amorphous Al₂O₃ surface with an OH density of 7.2 nm⁻², reaction [C2H5O]* + MoOCl4 → Cl* + [C2H5O]MoOCl3 at a full inhibitor layer of ethanol (bound by EtOH + OH* → C2H5O* + H2O; 5.4 per nm²), less one molecule per cell,, 1.11 nm² cell, gas at 10 Pa; transition-state theory on optB88-vdW//r2SCAN+rVV10 (remark: not checked against measurements; an unconfirmed saddle; in the adsorbed product the ligand only bridges to the surface; one patch of a glass that a learned potential made; the slab has a lower form; with estimated vibrations); log10 k_r (reverse reaction, k_r in s⁻¹) at 400 °C: 11.0
As substituting for Si at the Σ5 (001) twist grain boundary in diamond-cubic Si, substituting on the most compressed Si site, charge 0, one solute atom per 1.48 nm²; r²SCAN (remark: not checked against measurements; a carrier is delocalized, so it depends on the cell's size); energy of the segregated solute minus that of the solute on a substitutional site in bulk Si: -0.12 eV
the reaction HI* + Cl* → HCl* + I* on Mo(110) precovered with 8.9 Cl per nm², 1.12 nm² cell; r2SCAN+rVV10//rev-vdW-DF2 (remark: the same calculation in rev-vdW-DF2 missed its lab check on clean surfaces' barriers); activation energy relative to the separately adsorbed reactants: 0.85 eV
Al3YN4 (space group Cm, monoclinic), manganese atom occupying an yttrium lattice site, an ordered alloy; HSE (remark: less sure for a partly filled d or f shell; the host's gap may be too narrow; this method missed its lab check); (2+/1+) double donor level above the valence band: 0.63 eV; (2+/1+) double donor level below the conduction band: 3.11 eV; (1+/0) donor level above the valence band: 1.29 eV; (1+/0) donor level below the conduction band: 2.45 eV; (0/1-) acceptor level above the valence band: 2.10 eV; (0/1-) acceptor level below the conduction band: 1.64 eV
amorphous InGaZnO4 of low density (5.24 g/cm³), 24 Ga atoms, defect-free, quenched sample 8; HSE06 on r2SCAN geometries (remark: such values missed their lab check; a learned potential made the glass); mean absolute ⁷¹Ga NQCC (C_Q) over all Ga nuclei: 14.5 MHz; average magnitude of C_Q(⁷¹Ga) for the 23 Ga atoms bonded to 4 O: 14.7 MHz
gaseous BMe2(NHMe), name: dimethyl(methylamino)borane; binary-encounter-Bethe (BEB) theory on Hartree-Fock orbitals with an ωB97M-V threshold (remark: not checked against measurements); k_ion (Maxwellian electrons, k_BT = 2 eV): 2.3e-16 m³/s; k_ion (Maxwellian electrons, k_BT = 3 eV): 2e-15 m³/s; k_ion (Maxwellian electrons, k_BT = 5 eV): 1.5e-14 m³/s; k_ion (Maxwellian electrons, k_BT = 10 eV): 8.3e-14 m³/s
the transition state of the gas-phase reaction Si(CH3)3(N(CH3)2) + Si(OH)3(Si(OH)3) → Si(CH3)3(Si(OH)3) + Si(OH)3(N(CH3)2), singlet path; second reactant: a molecular model of an oxygen vacancy, which is an Si-Si bond; surface modeled: silica; ωB97X-D3(BJ); breaking Si–N bond length: 1.90 angstrom; Mayer bond order for the Si-N bond being cleaved: 0.71; Si–Si distance of the bond being broken: 3.13 angstrom; Mayer bond-order index for the dissociating Si-Si bond: 0.23; length of the forming Si–Si bond: 2.92 angstrom; Si-Si Mayer bond order (forming bond): 0.47
the gas-phase dissociative ionization e⁻ + Si(nBu)Cl2 → Si(nBu)Cl⁺ + Cl + 2 e⁻; CCSD(T)//ωB97X-D3(BJ) (remark: not checked against measurements); reaction threshold energy from thermochemistry at 0 K: 11.34 eV
the gas-phase dissociative ionization e⁻ + In(OMe)2 → In(OMe) + OCH3⁺ (rearranged) + 2 e⁻; PBE0-D3(BJ)//ωB97X-D3(BJ) (remark: not checked against measurements); reaction threshold energy from thermochemistry at 0 K: 8.42 eV
amorphous ternary oxide containing indium and gallium in a mole ratio of 3 to 1, O atom (bonded to 3 In at 2.06 to 2.14 Å), defect-free, quenched sample 2; r²SCAN (remark: such values missed their lab check; a learned potential made the glass); nuclear quadrupole coupling constant C_Q of ¹⁷O: -3.02 MHz; η_Q: 0.61
the gas-phase ion-pair formation e⁻ + AlMe(OMe)2 → AlMe(OMe)⁺ + OCH3⁻ + e⁻; PBE0-D3(BJ)//ωB97X-D3(BJ) (remark: not checked against measurements); reaction threshold energy from thermochemistry at 0 K: 9.73 eV
amorphous HfO2 with 6.7 OH per nm², reaction O-H* + Hf(NMe2)4 → O-Hf(NMe2)3* + HNMe2 (Hf(NMe2)4 = tetrakis(dimethylamido)hafnium) at a full inhibitor layer of bis(dimethylamino)dimethylsilane (bound by SiMe2(NMe2)2 + H* → SiC4H12N* + C2H7N; 1.7 per nm²), less one molecule per cell,, 1.19 nm² cell, gas at 10 Pa; transition-state theory on r2SCAN+rVV10 (remark: not checked against measurements; one patch of a glass that a learned potential made; other bonds change too; with estimated vibrations); log10(A / s⁻¹) for the reaction from the adsorbed state at 250 °C: 9.9; log10 of the rate constant from the adsorbed state in s⁻¹ at 250 °C: 11.8; log10 k_r (reverse reaction, k_r in s⁻¹) at 250 °C: 12.4; log10 of the fraction of impinging molecules that react at 250 °C: 0.0
the aqueous oxidation of the Si-Si bond of SiH(OH)-SiH2 in the ring SiH(OH)(SiH2)4 (a cluster model of amorphous silicon) by HO2⁻, 3 further explicit waters, etchant at 1 mol/L, multistep oxidation; LC-ωPBE-D3(BJ)/SMD//B3LYP-D4 (remark: this method missed its lab check); Gibbs energy change ΔG for forming the prereaction complex from the separated reactants at 25 °C: -12.8 kJ mol⁻¹; activation free energy from the separated reactants to the first transition state (Si–O bond formation) at 25 °C: 19.7 kJ mol⁻¹; free energy ΔG of the reaction intermediate referenced to infinitely separated reactants (adduct, 25 °C): -2.2 kJ mol⁻¹; Gibbs free energy of TS2 (Si–O formation, Si–Si and O–O cleavage, H transfer) relative to the separated reactants at 25 °C: 27.8 kJ mol⁻¹; Gibbs free energy of the product complex relative to the separated reactants at 25 °C: -527.7 kJ mol⁻¹
Ru(0001)-p(2×2)-O (θ = 1/4, hcp sites), surface Ru atom (bonded to H, O and 9 Ru, and to N of the adsorbate; 0.9 Å below the adsorbate-free surface's top heavy atom) beside the adsorbed product of the step NH3 → NH2* + H* (NH3 dissociates at a bond to H), coverage 0.99 per nm²; RPBE ΔSCF on r2SCAN+rVV10 geometries (remark: the product may have lower forms); BE(Ru 3d5/2) relative to the Fermi edge with single-line experimental calibration: 280.21 eV; Ru 3d5/2 relative binding energy (substrate line set to zero): 0.22 eV
electron-attachment-induced cleavage of vapor-phase SiF₂BrI into neutral SiF₂I and the atomic bromine anion; B2GP-PLYP-D3(BJ)//ωB97X-D3(BJ) (remark: not checked against measurements); reaction threshold energy from thermochemistry at 0 K: 0.72 eV
the gas-phase protolysis SiH(CH3)3 + CH3OH → SiH(CH3)2(OCH3) + CH4; transition-state theory with Eckart tunneling on ωB97M-V//ωB97X-D3(BJ) (remark: this method missed its lab check on rates); log₁₀ of the rate coefficient in cm³ molecule⁻¹ s⁻¹ at 100 °C in the high-pressure limit: -38.1; log₁₀ of the rate coefficient in cm³ molecule⁻¹ s⁻¹ at 200 °C in the high-pressure limit: -33.1; log₁₀ of the rate coefficient in cm³ molecule⁻¹ s⁻¹ at 300 °C in the high-pressure limit: -29.8; log₁₀ of the rate coefficient in cm³ molecule⁻¹ s⁻¹ at 400 °C in the high-pressure limit: -27.4
H₂O adsorbed on freestanding monolayer h-BN, coverage 0.74 per nm², intact; r2SCAN+rVV10; sum of the net atomic Bader charges over the adsorbate: -0.02 e; change in vacuum level on adsorption: 0.05 eV
sandwich of non-crystalline HfO₂ between TiN(001) slabs (oxygen content raised by 5.2 atoms per nm²), O atom (bonded to 2 Hf at 2.05 to 2.07 Å and 1 Ti at 2.13 Å; 2.4 Å from the defect's centre; 2.1 Å into the amorphous HfO2 from the electrode's outer plane) at interstitial O (1.5 Å into the amorphous HfO2 from the electrode's outer plane) in a stack; LAK ΔSCF on r2SCAN geometries (remark: atoms' shifts narrowly missed their lab check; one small model of the interface; the stack has a lower, rebuilt form; includes a wider rearrangement of the stack; atoms move off their sites); O 1s binding energy shift with respect to the same atom without the defect: -0.55 eV
gaseous ZnEt(SiMe3), name: ethyl(trimethylsilyl)zinc; ωB97X-D3(BJ); ZPE: 4.805 eV
amorphous multicomponent oxide with In, Ga and Zn cations in a mole ratio of 10:1:1, In atom (bonded to 5 O and 1 H; to 6 O without the defect; 2.12 Å from the defect) at an O vacancy holding one H (charge -1; as H on metal; the missing O was bonded to 4 In; nearest metals In at 1.7 Å, In at 1.9 Å, In at 2.2 Å, In at 3.1 Å and In at 3.7 Å); HSE06 on r2SCAN geometries (remark: such values missed their lab check, which had only other elements; a learned potential made the glass; it may ionize in a larger cell; metals trap two of the electrons, and in HSE06 such forms are almost never as stable as charge +1); ¹¹⁵In nuclear quadrupole coupling constant (C_Q): -164 MHz
clean TiN(100) slab, Si atom (bonded to N and 3 C) of intact adsorbed SiMe3(NMe2), coverage 0.86 per nm²; RPBE ΔSCF on r2SCAN+rVV10 geometries (remark: its lab check passed, but had no case like this; the hole is probably overscreened in this small cell); BE(Si 2p3/2) relative to the Fermi edge with single-line experimental calibration: 102.40 eV
4H-SiC (space group P63mc), As on Si's site next to a vacancy of C, 4H polytype, charge -1, on the C site with 4 Si at 1.89 Å and the Si site with 4 C at 1.89 to 1.90 Å, atom: As with 3 C at 1.99 to 2.00 Å, part of the defect; r2SCAN ΔSCF (remark: such values missed their lab check); As 3d binding energy minus that of arsenic substituting for silicon in charge state +1: -2.20 eV; initial-state component of the As 3d XPS chemical shift, referenced to arsenic substituting for silicon in the +1 charge state: -2.11 eV; core-hole screening contribution to the As 3d binding-energy shift with respect to substitutional As_Si with charge +1: -0.09 eV
interstitial H at the (211) twin boundary in θ-CuAl2, 1.36 solute atoms per nm²; r2SCAN + Landauer transport (remark: this method missed its lab check on pure metals' clean boundaries; may include another fault beside the boundary; may not be converged); added area-specific resistance vs. the undoped boundary: 0.041 fΩ m²; area-normalized resistance: 0.954 fΩ m²; average electron reflection coefficient: 47.6 %; specific Landauer conductance (per unit area): 0.4985 ×10¹⁵ S/m²
the reaction Al(CH3)2(Cp)* → Al(CH3)2* + (Cp)* on Al/Ni-terminated NiAl(110); harmonic transition-state theory on RPBE//rev-vdW-DF2 (remark: no saddle was found on the path); log10 of the site-normalized backward rate constant in s⁻¹ at unit coverages, 300 °C: 8.3; log10 of the reactive sticking coefficient at 300 °C: -10.5